First-principles data

Within LDA, B1 CdS is found to have a calculated HOMO-LUMO energy gap ΔE_HL of 0.000 eV. Within HISS, a (11-20)-oriented CsLaTe2 surface (space group R3m, rhombohedral) (d_slab = 7.0 Å) is found to have a conduction band minimum below the vacuum level of 2.38 eV. Within HSE06, a (101)-oriented BaYCo4P4 surface (space group P4/mmm, tetragonal) (d_slab = 10.6 Å) is found to have a calculated band gap of 0.00 eV. Within BEEF-vdW, Mn substituting for Ga (3-fold site) in FeGa3 (space group P42/mnm) (1 in 24) (remark: doubtful: it includes the strain energy of another functional's geometry) is found to have a substitution energy of 1.12 eV. Within r2SCAN+rVV10+SOC, Pd_{Ge} in perovskite ZnGeO3 (space group Pnma, orthorhombic) (1/8 substitution) is found to have a calculated widest gap in the density of states around E_F of 2.062 eV and a calculated HOMO-LUMO energy gap ΔE_HL of 2.062 eV. Within LDA, a (001)-oriented CrSbS3 surface (space group Pnma, orthorhombic) (d_slab = 6.3 Å) is found to have a largest on-site spin moment of 3.269 Bohr magnetons. V_{O}[0] in Cu7BiO12 (space group Im-3, cubic) (40-atom host supercell) was studied in LDA, where its N(E) within ~0.4 eV of E_F equals 0.505 states/eV per atom. Within HSE06, a (001)-oriented LaCoGe2 surface (space group Cmcm, orthorhombic) (d_slab = 6.3 Å) is found to have a calculated band gap of 0.00 eV.